Computed values

## monoclinic HfO2 (P21/c), Ca on Hf's site next to Mg on Hf's site
HSE results
remark: the host may rearrange around Ca_Hf–Mg_Hf(0); the host may rearrange around Ca_Hf(0)
E_b (positive if bound) for neutral defects: 1.07 eV

## aluminum nitride (AlN), Y–Ca complex (Y_Al–Ca_Al)
r²SCAN results
E_b (positive if bound) for Ca_Al^• + Y_Al^× → (Ca_Al–Y_Al)^•: 0.02 eV
E_b (positive if bound) for Ca_Al^× + Y_Al^× → (Ca_Al–Y_Al)^×: -0.05 eV
E_b (positive if bound) for Ca_Al′ + Y_Al^× → (Ca_Al–Y_Al)′: -0.10 eV